crystal & symmetry & case & method & remark & result \\
\hline
VMo3N4 & P-6m2 & - & PET-OMat-S (machine-learned potential) & - & formation enthalpy -0.67 eV per atom \\
HgCdMg2Se4 & I-4, #82 & - & PBEsol & - & hole conductivity effective mass (directional harmonic mean) 0.294 m0; G_Hill 14.71 GPa; Hill Young's modulus E_H 40.12 GPa; highest zone-center phonon frequency of the computed cell 286.2 cm-1; ΔH_mix relative to MgHgSe2 (I-42d) and MgCdSe2 (I-42d) 0.450 meV/atom; VRH Poisson's ratio 0.364 \\
Ni2Cr & P63/mmc, #194 & on the lattice of CrRh2 & SevenNet-l3i5 (machine-learned potential) & - & wavenumber of the lowest-lying optical phonon at the Brillouin zone centre (negative if imaginary) -57.00 cm-1 \\
TaRuPtPd & Pmmm & - & r²SCAN & - & volume per atom 15.0 Å^3/atom \\
Ag2HgSiSe3Te & Cm & +1.5% biaxial strain in the (001) plane & PBEsol & - & wavenumber of the lowest-lying optical phonon at the Brillouin zone centre (negative if imaginary) 14.82 cm-1 \\
BaLiSH & P4/nmm, #129 & - & LDA & - & ε_s 36.2 \\
Pd2VAl & P4/mmm, #123 & - & PET-OMAD-S (machine-learned potential) & - & volume per atom 13.8 Å^3/atom \\
Cs6B2SO5 & Pm & - & r²SCAN & - & highest zone-center phonon frequency of the computed cell 1329 cm-1; ΔH_mix relative to Cs3BO3 (P63/m) and Cs3BS3 (P63/m) 2.685 meV/atom \\
Ca2SiTe4 & I-42m, #121 & - & PBEsol & - & formation enthalpy -0.73 eV per atom \\
Zn5Se4Te & R3m & - & Stillinger-Weber (force field) & without LO-TO splitting & top zone-centre optical mode 329 cm-1 \\
MoZr5N6 & P-6m2, #187 & - & WC & - & density of states within about 0.4 eV of the Fermi energy 0.424 states/eV per atom \\
AlPtTa & I4mm, #107 & - & rev-vdW-DF2 & - & volume per atom 15.7 Å^3/atom \\